First-principles data

We ran vdW-DF2 on ordered RhCo$_2$Al$_{0.5}$Ga$_{2.5}$ (#139) and found that its density of states within about 0.4 eV of the Fermi level is 0.467 states/eV per atom, its spin polarisation near the Fermi level is 13.33 % and its largest spin moment on one atom is 0.284 μB. We ran WC+SOC on Pd$_{10}$MoTa (#12) and found that its density of states within about 0.4 eV of the Fermi level is 0.726 states/eV per atom. When LaY2Au2Zn (I4mm) is calculated with r2SCAN+SOC, the density of states within about 0.4 eV of the Fermi level is 0.681 states/eV per atom and the energy of mixing from Y3Au2Zn and La3Au2Zn in the P4/mmm structure is 19.74 meV/atom. We ran r2SCAN meta-GGA on Hf$_2$AsTe$_2$ (#12) and found that its density of states within about 0.4 eV of the Fermi level is 0.303 states/eV per atom.